DFT results

Formula, Symmetry, System, Method, CBM effective mass [m_0]
rhombohedral Hf8O13, R-3, "(10-10) biaxial strain, ε_∥ = +1.6%, ε_⊥ = 0", PBE, 0.48
monoclinic AuAlSSe, Cc, with the lattice vectors of AgAlSSe, PBEsol, 0.42
monoclinic GaAl3N4, Cm, -1% isotropic strain within the (001) plane, PBEsol, 0.28
cubic AlB3As4, P-43m, -, PBEsol, 0.24
monoclinic Lu2C2O7, C2/m, -, PBEsol, 0.92
3R-WS2, R3m, +2% uniaxial strain along [0001], r2SCAN+D3(BJ), 0.57
rhombohedral Ga3AlO6, R3, -, PW91, 0.26
trigonal AgCuBr2, P3m1, +1.5% isotropic strain within the (0001) plane, optB88-vdW, 0.18